Computed values

When an O atom (neighbours In at 2.12 Å (which has 5 O), In at 2.17 Å (6 O), In at 2.20 Å (6 O), In at 2.30 Å (6 O)) in amorphous In-Ga oxide (In:Ga = 1:1) (defect-free, quenched sample 3) is calculated with HSE06 ΔSCF on r2SCAN geometries (remark: not checked against measurements; a learned potential made the glass), the O 1s BE shift vs. mean O BE of the defect-free film is -0.11 eV.